According to B3LYP-D4/C-PCM, INT2 for cleavage of the Mo-O bond of the MoO3 model cluster MoO2(OH)-OMoO2OH by HF plus H3O⁺ in aqueous solution (3 further explicit waters, etchant at 1 mol/L, its parts already together, a path on which the metal first binds the new group; at this point: with the bond whole and a new group other than water on the metal) has a length of the Mo–O bond to the leaving group of 2.035 Å and an angle between the newly formed bond and the leaving-group bond of 155 °.
According to B3LYP-D4/C-PCM, the second intermediate of Mo-O bond breaking in the aqueous etching of MoO3 by H3PO4 (modeled with the MoO2(OH)-OMoO2OH cluster) (no further explicit waters, etchant at 1 mol/L, a path on which the metal first binds the new group; at this point: with the bond whole and a new group other than water on the metal) has a length of the Mo–O bond to the leaving group of 2.609 Å.
According to ωB97X-D3(BJ), the reactant complex of the gas-phase protolysis MoO2(acac)2 + H2O2 → MoO2(acac)(OOH) + Hacac (singlet; Hacac: acetylacetone (enol), acac: acetylacetonate) has a Mo–O distance (bond broken in the reaction) of 1.99 Å, a bond order (Mayer) of the Mo–O bond broken on going from reactants to products of 0.96, a H–O distance (bond broken in the reaction) of 0.98 Å, a bond order (Mayer) of the H–O bond broken on going from reactants to products of 0.94, a Mo–O distance (bond formed in the reaction) of 3.93 Å and a bond order (Mayer) of the Mo–O bond formed on going from reactants to products of 0.00.